DFT results

At the DFT (r2SCAN) level, substitutional ruthenium on the cobalt site (Ru(Co)) (site 4 of 6) in NiPtCo6Fe6 in P4mm, No. 99 (doped with 8.33% ruthenium) shows a D(E) averaged from about 0.4 eV below to about 0.4 eV above E_F of 0.587 states/eV per atom, a spin polarisation near the Fermi level of -44.08 %, a net spin magnetic moment per cell of 59.64 μB and a maximum site-projected spin moment of 3.113 μB.
At the r2SCAN+D3(BJ) level, neutral antisite silicon on the gallium sublattice (Si(Ga)) in GaThSi in I-4m2, No. 119 (supercell size: 30 atoms) shows a D(E) averaged from about 0.4 eV below to about 0.4 eV above E_F of 0.604 states/eV per atom.
According to DFT-PBE, substitutional zinc on the aluminum site (Zn(Al)) in Al3Hf4 in Cmmm, No. 65 (site fraction 1/12) has a D(E) averaged from about 0.4 eV below to about 0.4 eV above E_F of 0.488 states/eV per atom.
At the DFT-PBEsol level, a neutral calcium vacancy (V(Ca)) (next to 1 Ba, 9 Ca and 2 Sr) in Ca8SrBa in P4/m, No. 83 (supercell size: 30 atoms) shows a D(E) averaged from about 0.4 eV below to about 0.4 eV above E_F of 1.290 states/eV per atom.
According to optB88-vdW, ReMo2WS8 in Imm2, No. 44 has a D(E) averaged from about 0.4 eV below to about 0.4 eV above E_F of 0.251 states/eV per atom.
According to r2SCAN+rVV10, AlMo4Mg in C2/m, No. 12 has a D(E) averaged from about 0.4 eV below to about 0.4 eV above E_F of 0.702 states/eV per atom.
At the DFT (r2SCAN) level, Nb3BC in Pmc21, No. 26 shows a D(E) averaged from about 0.4 eV below to about 0.4 eV above E_F of 0.324 states/eV per atom and an E_mix (ref. Nb3B2 and Nb3C2, both P4/mbm) of -5.452 meV per atom.
According to DFT-PBEsol, Fe8WMoTi2 in P3m1, No. 156 (remark: doubtful) has a D(E) averaged from about 0.4 eV below to about 0.4 eV above E_F of 1.317 states/eV per atom, a spin polarisation near the Fermi level of 1.88 % and a maximum site-projected spin moment of 0.789 μB.
At the GFN1-xTB (tight binding) level, substitutional phosphorus on the silicon site (P(Si)) (site 1 of 4) in TaSi4C5 in P3m1, No. 156 (site fraction 1/16) (remark: doubtful: the average over energy may be far from the value at the Fermi level itself, and can even change the other way) shows a D(E) averaged from about 0.4 eV below to about 0.4 eV above E_F of 0.218 states/eV per atom.
According to DFT-PBE, TiHfH4 in R-3m, No. 166 has a D(E) averaged from about 0.4 eV below to about 0.4 eV above E_F of 0.389 states/eV per atom.
At the DFT-PBEsol level, MoW2Ge2Si4 in Cm, No. 8 shows a D(E) averaged from about 0.4 eV below to about 0.4 eV above E_F of 0.171 states/eV per atom.
At the LDA (VWN) level, Co substituting for Mn in L12 MnNi3 in Pm-3m (1 in 8) (remark: doubtful: the average over energy may be far from the value at the Fermi level itself, and can even change the other way) shows a D(E) averaged from about 0.4 eV below to about 0.4 eV above E_F of 1.185 states/eV per atom and a spin polarisation near the Fermi level of -4.87 %.
At the DFT (r2SCAN) level, CuInY2 in P4/mmm, No. 123 shows a D(E) averaged from about 0.4 eV below to about 0.4 eV above E_F of 0.729 states/eV per atom, a Voigt–Reuss–Hill shear modulus of 34.90 GPa, a Hill-averaged Young's modulus of 89.37 GPa, an E_mix (ref. YCu and YIn, both Pm-3m) of 52.84 meV per atom, a Poisson's ratio (Voigt–Reuss–Hill average) of 0.280 and a longitudinal wave velocity of the polycrystalline aggregate of 4.319 km/s.
At the DFT-PBEsol level, Sc substituting for Ti in Ti2WAl9 in P4/mmm (1 in 4) shows a D(E) averaged from about 0.4 eV below to about 0.4 eV above E_F of 0.569 states/eV per atom.
At the DFT-PBEsol level, a neutral titanium vacancy (V(Ti)) in TiWC2 in P-6m2, No. 187 (supercell size: 32 atoms) shows a D(E) averaged from about 0.4 eV below to about 0.4 eV above E_F of 0.327 states/eV per atom.
At the DFT (r2SCAN) level, substitutional aluminum on the nickel site (Al(Ni)) (site 5 of 7) in Ni7Pd2Fe2Mn in Pm, No. 6 (doped with 14.3% aluminum) shows a D(E) averaged from about 0.4 eV below to about 0.4 eV above E_F of 0.586 states/eV per atom, a spin polarisation near the Fermi level of -48.49 %, a net spin magnetic moment per cell of 14.45 μB and a maximum site-projected spin moment of 3.814 μB.
At the RPBE level, zeta′-GaAg2 shows a D(E) averaged from about 0.4 eV below to about 0.4 eV above E_F of 0.301 states/eV per atom.
According to optB88-vdW, substitutional zirconium on the tungsten site (Zr(W)) (site 2 of 4) in W4Ge3Si5 in Cm, No. 8 (site fraction 1/12) has a D(E) averaged from about 0.4 eV below to about 0.4 eV above E_F of 0.223 states/eV per atom.
According to optB88-vdW, α′-CoFe (remark: doubtful) has a D(E) averaged from about 0.4 eV below to about 0.4 eV above E_F of 0.715 states/eV per atom and a spin polarisation near the Fermi level of -57.66 %.
According to revPBE, substitutional aluminum on the tin site (Al(Sn)) (site 1 of 2) in a sheet of Sn3CdO4 (doped with 16.7% aluminum) (remark: doubtful: the average over energy may be far from the value at the Fermi level itself, and can even change the other way) has a D(E) averaged from about 0.4 eV below to about 0.4 eV above E_F of 0.175 states/eV per atom.
At the DFT (LDA) level, a neutral nitrogen vacancy (V(N)) in Zr3CN in R3c, No. 161 (supercell size: 30 atoms) shows a D(E) averaged from about 0.4 eV below to about 0.4 eV above E_F of 0.638 states/eV per atom.
At the DFT-PBEsol level, a neutral Al vacancy in fluorite-type PtAl2 in Fm-3m (24-atom cell) shows a D(E) averaged from about 0.4 eV below to about 0.4 eV above E_F of 0.416 states/eV per atom.
According to DFT-PBE, substitutional vanadium on the hafnium site in Zr2HfCN2 in P3m1, No. 156 (site fraction 1/4) has a D(E) averaged from about 0.4 eV below to about 0.4 eV above E_F of 0.337 states/eV per atom.
At the RPBE level, LiMgPtSn in F-43m shows a D(E) averaged from about 0.4 eV below to about 0.4 eV above E_F of 0.256 states/eV per atom.
According to DFT-PBEsol, VHfO4 in Cmmm, No. 65 has a D(E) averaged from about 0.4 eV below to about 0.4 eV above E_F of 0.446 states/eV per atom, a spin polarisation near the Fermi level of 98.29 % and a maximum site-projected spin moment of 1.029 μB.
According to DFT (LDA), ZnNaH3 in Pm-3m, No. 221 has a D(E) averaged from about 0.4 eV below to about 0.4 eV above E_F of 0.073 states/eV per atom.
According to r2SCAN+D3(BJ), substitutional indium on the tin site (In(Sn)) in SnGe6C in P3m1, No. 156 (site fraction 1/4) (remark: doubtful) has a D(E) averaged from about 0.4 eV below to about 0.4 eV above E_F of 0.084 states/eV per atom.
At the DFT-PBE level, MoTaN2 in Pmm2, No. 25 shows a D(E) averaged from about 0.4 eV below to about 0.4 eV above E_F of 0.400 states/eV per atom, a Voigt–Reuss–Hill shear modulus of 180.8 GPa, a Hill-averaged Young's modulus of 460.4 GPa and a Poisson's ratio (Voigt–Reuss–Hill average) of 0.273.
According to DFT-PBEsol, a neutral nitrogen vacancy (V(N)) (site 2 of 4) in MoTiN2 in P3m1, No. 156 (supercell size: 32 atoms) has a D(E) averaged from about 0.4 eV below to about 0.4 eV above E_F of 0.566 states/eV per atom.
At the DFT-PBE level, GeCSi6 in Pm shows a D(E) averaged from about 0.4 eV below to about 0.4 eV above E_F of 0.098 states/eV per atom and an E_mix (ref. GeSi3 and CSi3, both P2/m) of 17.90 meV per atom.
At the DFT (r2SCAN) level, a neutral B vacancy in LaRh3B2 in P6/mmm (36-atom cell) shows a D(E) averaged from about 0.4 eV below to about 0.4 eV above E_F of 0.430 states/eV per atom.
At the DFT-PBE level, neutral antisite carbon on the silicon sublattice (C(Si)) in WSiC2 in R3m, No. 160 (supercell size: 28 atoms) shows a D(E) averaged from about 0.4 eV below to about 0.4 eV above E_F of 0.374 states/eV per atom.